{"formula": "CmAs", "sg": "Fm-3m", "case": "(001) slab, 5.8 Å slab", "xc": "hybrid DFT (HSE06)", "net magnetization [μ_B/atom]": 3.50}
{"formula": "CrN5Nb2Ta2", "sg": "I4mm", "xc": "DFT (r2SCAN)", "remark": "not the ground state", "net magnetization [μ_B/atom]": 0.30}
{"formula": "NiTi4Zn", "sg": "P4/mmm", "case": "(110) slab, 8.4 Å slab", "xc": "DFT-PBEsol", "net magnetization [μ_B/atom]": 0.24}
{"formula": "KPrTe2", "sg": "R-3m", "xc": "PBEsol+U", "net magnetization [μ_B/atom]": 0.50}
{"formula": "CoIn2", "case": "(101) surface slab, approximately 8 Å thick, with Fe on the outermost Co sites", "xc": "vdW-DF2", "net magnetization [μ_B/atom]": 0.39}
{"formula": "La2NiTiO6", "sg": "P21/c", "xc": "r2SCAN+rVV10", "net magnetization [μ_B/atom]": 0.20}
{"formula": "Cl5CsKNi", "sg": "Imm2", "xc": "DFT-PBEsol", "net magnetization [μ_B/atom]": 0.12}
{"formula": "Pd4Co3CuO8", "sg": "R-3m", "xc": "DFT-PBEsol", "net magnetization [μ_B/atom]": 0.10}
{"formula": "AlCrF6", "sg": "R-3", "case": "(11-20) slab, 9.9 Å slab", "xc": "DFT (r2SCAN)", "net magnetization [μ_B/atom]": 0.38}
{"formula": "Co4NiRu", "sg": "Amm2", "case": "(110) slab, 6.4 Å slab", "xc": "DFT (r2SCAN)", "net magnetization [μ_B/atom]": 1.68}
{"formula": "AuSc", "case": "(110) surface slab, approximately 14 Å thick, with Mn on the outermost Sc sites", "xc": "DFT-PBEsol", "net magnetization [μ_B/atom]": 0.73}
{"formula": "PoTb", "sg": "Fm-3m", "case": "(110) slab, 9.0 Å slab", "xc": "hybrid DFT (HSE06)", "net magnetization [μ_B/atom]": 3.25}